* free-standing HfO2 slab (parent phase: polar orthorhombic Pca21, orientation: (101), cation layers: 6), polar axis: c, cell area: 36 Å², adsorbed H2O: 3 per face, H⁺ moved from positive to negative face: 1: r2SCAN+rVV10 (remark: not checked against measurements) mean cation Bader charge in cation layer 1 (counted from the polarization's positive face) 2.65 e, mean cation Bader charge in cation layer 2 (counted from the polarization's positive face) 2.67 e, mean cation Bader charge in cation layer 3 (counted from the polarization's positive face) 2.66 e, mean cation Bader charge in cation layer 4 (counted from the polarization's positive face) 2.66 e, mean cation Bader charge in cation layer 5 (counted from the polarization's positive face) 2.67 e, mean cation Bader charge in cation layer 6 (counted from the polarization's positive face) 2.66 e
* free-standing Hf0.5Zr0.5O2 slab (parent phase: polar orthorhombic Pca21, orientation: (011), cation layers: 8), polar axis c, Hf and Zr in alternate planes, with 1 × (O replaced by N on the positive face and O replaced by F on the negative face) per 37 Å² cell: r2SCAN+rVV10 (remark: not checked against measurements) mean cation Bader charge in cation layer 1 (counted from the polarization's positive face) 2.53 e, mean cation Bader charge in cation layer 2 (counted from the polarization's positive face) 2.61 e, mean cation Bader charge in cation layer 3 (counted from the polarization's positive face) 2.65 e, mean cation Bader charge in cation layer 4 (counted from the polarization's positive face) 2.66 e, mean cation Bader charge in cation layer 5 (counted from the polarization's positive face) 2.67 e, mean cation Bader charge in cation layer 6 (counted from the polarization's positive face) 2.67 e
* a free-standing (201) film of 8 cation layers cut from antipolar orthorhombic (Pbca) ZrO2, indexed on a 10.1 × 5.3 × 5.1 Å cell, with 3 H2O taken up on each face per 75 Å² cell: r2SCAN+rVV10 (remark: not checked against measurements) mean cation Bader charge in cation layer 1 (counted from the surface, mean of both faces) 2.64 e, mean cation Bader charge in cation layer 2 (counted from the surface, mean of both faces) 2.68 e, mean cation Bader charge in cation layer 3 (counted from the surface, mean of both faces) 2.68 e, mean cation Bader charge in cation layer 4 (counted from the surface, mean of both faces) 2.68 e